Simulation summary

amorphous ternary oxide containing indium and zinc in a mole ratio of 5 to 1, In atom (bonded to 6 O and 1 H; to 6 O without the defect; 1.98 Å from the defect) at interstitial H (charge -1; as H on metal; nearest metals In at 1.9 Å, In at 2.0 Å, In at 2.9 Å, Zn at 3.1 Å and Zn at 3.4 Å) | r²SCAN (remark: not checked against measurements; a learned potential made the glass; usually not the lowest form at this charge; without the cell's charged background, about 0.2 eV higher per unit of positive charge; with the core hole its sign may differ) | initial-state In 1s core-level shift (CLS) from the mean In binding energy in the defect-free film: 0.47 eV | initial-state chemical shift of the In 1s XPS binding energy from the same atom's defect-free value: 0.46 eV
amorphous ternary oxide containing indium and gallium in a mole ratio of 1 to 1, In atom (bonded to 6 O; 3.74 Å from the defect) at an O vacancy (charge 0; the missing O was bonded to 3 In and 1 Ga; nearest metals In at 1.6 Å, In at 2.0 Å, Ga at 2.4 Å, In at 2.4 Å and In at 3.7 Å) | r²SCAN (remark: not checked against measurements; a learned potential made the glass; with the core hole its sign may differ) | initial-state In 1s core-level shift (CLS) from the mean In binding energy in the defect-free film: 0.24 eV | initial-state chemical shift of the In 1s XPS binding energy from the same atom's defect-free value: 0.03 eV